## Sc$_2$Se$_3$ [R$\bar{3}$]
PET-OMat-S (machine-learned potential) results
V/N: 25 A^3/atom

## MgAl$_2$GeN$_4$ [I$\bar{4}$2m]
RPA@r2SCAN results
E$_{form}$: -1.1 eV per atom